monoclinic hafnium(IV) oxide, cobalt-for-hafnium substitution (Co_Hf), most stable configuration of each charge state by DD-r²SCAN (remark: the supercell may bias an open shell's anisotropy; not checked against measurements) => lowest eigenvalue of the elastic dipole tensor in charge state -2, with the Fermi level at the VBM (positive for lattice expansion) -1.9 eV, intermediate principal value of the force dipole tensor (elastic dipole, positive for dilation of the crystal) in the -2 charge state, EF at the valence band top 1.2 eV, maximum eigenvalue of the elastic dipole tensor Pij for q = -2 and EF = E_VBM (positive = expansive) 9.0 eV
beta-Si3N4 (space group P63/m), Sb on N's site, in its lowest form at each charge by DD-r²SCAN (remark: not checked against measurements) => lowest principal value of the force dipole tensor at defect charge q = 0 (positive when it dilates the crystal) 8.3 eV, intermediate eigenvalue of the elastic dipole tensor in charge state 0 (positive for lattice expansion) 27.7 eV, largest principal value of the elastic dipole tensor in charge state 0 (positive for lattice expansion) 42.7 eV
epsilon-cobalt monosilicide, silicon vacancy (V_Si) by DFT-PBEsol (remark: not checked against measurements) => lowest principal value of the force dipole tensor (positive when it dilates the crystal) -4.0 eV, intermediate eigenvalue of the elastic dipole tensor (positive for lattice expansion) -4.0 eV, largest principal value of the elastic dipole tensor (positive for lattice expansion) -3.1 eV
bixbyite diindium trioxide (space group Ia-3), molybdenum-for-indium substitution (Mo_In), most stable configuration of each charge state by DFT-HSE06 (remark: not checked against measurements) => lowest eigenvalue of the elastic dipole tensor in charge state +3, with the Fermi level at the VBM (positive for lattice expansion) 0.6 eV, intermediate principal value of the force dipole tensor (elastic dipole, positive for dilation of the crystal) in the +3 charge state, EF at the valence band top 0.8 eV, maximum eigenvalue of the elastic dipole tensor Pij for q = +3 and EF = E_VBM (positive = expansive) 2.8 eV